{"compound": "Cr3GaHfSe8", "space_group": "R3m", "system": "neutral F_i center, supercell size: 26 atoms", "method": "hybrid DFT (HSE06)", "remark": "doubtful: the moment doesn't fit the electron count, so bands are partly filled on this k-mesh", "calculated gap between filled and empty levels [eV]": 0.000, "net spin moment of the cell [μB]": 18.75, "largest spin moment on one atom [μB]": 3.502}
{"compound": "NaLaCoWO6", "space_group": "P21/m", "system": "neutral V_Na center, supercell size: 40 atoms", "method": "PBE0", "calculated gap between filled and empty levels [eV]": 1.679, "net spin moment of the cell [μB]": 13, "largest spin moment on one atom [μB]": 3.198}